When Tl$_{3}$ClBr$_{2}$ (P$\bar{6}$m2) is calculated with WC, the theoretical direct gap E$_{g}$,dir is 2.013 eV. When Ga3AlAs4 (Pmm2) (+2% biaxial strain in the (100) plane) is calculated with WC, the theoretical direct gap E$_{g}$,dir is 0.337 eV. In the lab, Ga0.75Al0.25As (alloy, F-43m) shows a band gap of 1.81 eV (film, 300 K, direct, reflectivity).